Computed values

Within harmonic transition-state theory on rev-vdW-DF2, the reaction MoCp(CO)2(NO)* → MoCp(CO)(NO)* + CO* on Mo(110) precovered with 9.1 CO per nm² (cell cross-section 1.75 nm^2) (remark: this method missed its lab check on clean surfaces' barriers; an adsorbed state may be short-lived; the barrier may be too high, as the path starts above the reactants' lowest state; may be too fast, as any rise to the separated fragments isn't counted) is found to have a lg(k_fwd/s⁻¹) at 200 °C of -1.7, a lg(k_fwd/s⁻¹) at 300 °C of 1.0 and a lg(k_fwd/s⁻¹) at 400 °C of 2.9.
Within harmonic transition-state theory on optB88-vdW//rev-vdW-DF2, COOH(ads) → CO2(ads) + H(ads) on Rh(211) at a CO precoverage of 5.6 nm⁻² (cell cross-section 1.07 nm^2) (remark: the same calculation in rev-vdW-DF2 missed its lab check on clean surfaces' barriers; the barrier may be too high, as the path starts above the reactants' lowest state) is found to have a lg(k_fwd/s⁻¹) at 200 °C of 4.0, a lg(k_fwd/s⁻¹) at 300 °C of 5.6, a lg(k_fwd/s⁻¹) at 400 °C of 6.7 and a log10(k_rev/s⁻¹) at 300 °C, per site at unit coverages of 2.6.
Within harmonic transition-state theory on r2SCAN+rVV10//rev-vdW-DF2, the HF(a) → F(a) + H(a) dissociation step on the Ir(100) facet (remark: the same calculation in rev-vdW-DF2 missed its lab check on barriers) is found to have a lg(k_fwd/s⁻¹) at 200 °C of 7.5, a lg(k_fwd/s⁻¹) at 300 °C of 8.0, a lg(k_fwd/s⁻¹) at 400 °C of 8.4, a log10(k_rev/s⁻¹) at 300 °C, per site at unit coverages of 4.0 and a log10 of the reactive sticking probability at 300 °C of -2.7.